First-principles data

polar orthorhombic (Pca21) Hf0.5Zr0.5O2 with Ag on 6.25% of the cation sites and compensating vacancies on 4.69% of the O sites, stress-free, one quasi-random Hf15Zr15Ag2O61 cell, uniform polarization reversal through the tetragonal structure
functional: GGA-PBEsol
remark: the same calculation in r2SCAN+rVV10 missed its lab check; the tetragonal structure is distorted; real films switch at far lower fields
intrinsic coercive field from the path's steepest slope (forward): 8.9 MV/cm
intrinsic coercive field from the path's steepest slope (backward): 19.4 MV/cm

O diffusion into the Si-terminated ZrSi2(021) surface, axes c < a < b, the most weakly bound atom of an adsorbed layer of 4.9 O atoms/nm² (3 per cell), with the others left on the surface, from its most stable site up to 2.58 Å deep to that 2.58 to 5.16 Å deep
functional: RPBE on rescaled rev-vdW-DF2 geometries
remark: not checked against measurements
overall barrier (without zero-point energy): 1.22 eV

decomposition of surface-bound CH3CH2I to surface-bound C2H5 and I on Mo(110) with 10.7 coadsorbed F atoms per nm², 1.12 nm² cell
functional: r2SCAN+rVV10//rev-vdW-DF2
remark: the same calculation in rev-vdW-DF2 missed its lab check on clean surfaces' barriers; the layer rearranges into a higher form than its reference, and a lower one may exist; the layer has a lower arrangement that the search missed; further bonds break past the saddle
reverse activation barrier from the separately adsorbed products: 2.04 eV

Co in Fm-3m, (335) surface, unreconstructed, vicinal to (111)
functional: LDA on rescaled PBEsol geometries
remark: not checked against measurements
surface energy: 3.07 J/m2
expt.: Co (Fm-3m): mean surface energy 1.95 J/m² (solid at melting point)

clean a-Al2O3 slab, C atom (bonded to H and 2 C; C-C 1.38 to 1.39 Å; one of 2 alike) of intact adsorbed pyridine, coverage 0.90 per nm²
functional: r2SCAN on r2SCAN+rVV10 geometries
remark: one small patch, and a learned potential made the glass; a bond of the surface opens; less sure, as electrons probably drifted into a level that the hole pulls down
Bader charge of C (with the core hole, counting its charge): -1.23 e
adsorbate's gain of Bader electrons with the core hole (which overstates the charge transfer): 0.10

Si(100)-(2×1), with one H on each dimer atom, reaction Si-H* + InCl3 → Si-InCl2* + HCl (ligand exchange on a hydrogen-ended surface), 1.18 nm² cell
functional: RPBE//r2SCAN+rVV10
remark: not checked against measurements
adsorption energy before reaction (negative if bound): 0.24 eV

monoclinic Ga2O3, Ga vacancy complexed with a Hf-for-Ga substitution, on the Ga site with 4 O neighbours at a mean 1.84 Å and the Ga site with 4 O neighbours at a mean 1.84 Å, net spin 2 μB at charge 0 and 1 μB at charge -1
functional: HISS
remark: it has rearranged away from the named sites; one charge is never the lowest (negative U); such values missed their lab check
relaxation energy (charge 0, from the geometry of charge -1): 1.43 eV
Huang Rhys factor (charge 0, from the geometry of charge -1): 37
effective phonon energy (charge 0, along the 0/-1 configuration coordinate): 34 meV
relaxation energy (charge -1, from the geometry of charge 0): 1.45 eV
Huang Rhys factor (charge -1, from the geometry of charge 0): 35
effective phonon energy (charge -1, along the 0/-1 configuration coordinate): 37 meV

luzonite Ga0.75Al0.25As in P-43m, Mo-for-Ga substitution, an ordered alloy
functional: HSE
highest stable charge: 1 e
lowest stable charge: -1 e

Ru diffusion along the Σ3(111)[1-10] symmetric tilt GB in fcc Rh
functional: RPBE
remark: the same calculation in r2SCAN missed its lab check; not relaxed in its magnetic state
segregation energy from its most stable site in bulk Rh (negative if bound): -0.02 eV

wurtzite (B4) ZnO with a bare (10-10) surface, Si atom (in Cl3Si; bonded to 3 Cl, and to Zn of the surface) of the adsorbed product of the step SiCl3* → SiCl2* + Cl* (earlier: Si2Cl6 dissociates at its bond to SiCl3; SiCl3 = trichlorosilyl), coverage 0.75 per nm²
functional: r2SCAN ΔSCF on r2SCAN+rVV10 geometries
remark: its lab check passed, but had no case like this; the product may have lower forms
core-level Si 2p3/2 binding energy (from the vacuum level of the adsorbate-free surface, calibrated to one measured line): 107.07 eV

Zn2SnO4 (P4122), with 12.5% of Zn replaced by Ti (3.1 × 10^21 cm^-3), periodic array of neutral dopants, site beside 6 O, at the undoped r2SCAN lattice, no spin-orbit coupling
functional: LAK on r2SCAN geometries
remark: not checked against measurements; one dopant per cell can't show mixed charge states; dopant states pin the Fermi level, so the carrier count is an estimate
number of free electrons per dopant: 0.85

alpha-quartz SiO2 in P3221, Mg on Si's site next to interstitial Li, charge +1, spin 1, about C2 symmetry, nucleus: O with 2 Si at 1.59 to 1.64 Å, 2.52 Å from the atom with the most spin, mean of 2 alike
functional: r2SCAN on HSE06 geometries
remark: the ground state is unsure; in a test radical the isotropic part was over 25% off the all-electron value
isotropic ¹⁷O hyperfine coupling a: -2.47 MHz
axial ¹⁷O hyperfine coupling b (A∥ = a + 2b): -6.01 MHz